## Al₄NbNi₂Ru₃ (010) (Amm2), 4.2 Å thick film
HISS results
remark: doubtful: it includes the strain energy of another functional's geometry
specific surface energy: 2.5 J/m^2

## MoNbW (001) (C2/m), 9.0 Å thick film
HISS+SOC results
remark: doubtful: it includes the strain energy of another functional's geometry
specific surface energy: 3.5 J/m^2